Simulation summary

| Formula | Space group | Case | Theory | Remark | Fermi velocity averaged over the Fermi surface [10⁵ m/s] |
|---|---|---|---|---|---|
| GaIrSr2 | R3m, #160 | - | WC+SOC | doubtful | 3.457 |
| InRh2Zn | Fm-3m, #225 | - | TM | doubtful | 6.778 |
| Ti | P6/mmm, #191 | [1-100] axis strained uniaxially by +1.2% | rSCAN | - | 2.169 |
| Pd3Cd | Pm-3m | - | revTPSS | doubtful | 3.403 |
| GaTi2Hf | P4/mmm, #123 | - | DFT (LDA) | doubtful | 2.455 |
| ordered Al0.5Ga0.5 | P-6m2, #187 | - | DFT-r2SCAN | doubtful | 15.86 |
| Nb2V | P-3m1, #164 | - | DFT-r2SCAN | doubtful | 3.047 |
| RhZrHf2 | P4/mmm, #123 | - | rSCAN | doubtful | 3.215 |
| NiAs-type TiSe | - | +1% (11-20) biaxial strain | DFT-HSE06 | doubtful | 3.259 |
| MgCa3 | Pm-3m, #221 | - | r2SCAN-L | doubtful | 3.536 |
| hexagonal close-packed Rh | - | 8 GPa | DFT-HSE06 | doubtful | 4.926 |
| Zn2CuSi | Pmm2, #25 | lattice fixed to that of CuZn2Al | HSE12s | doubtful | 9.031 |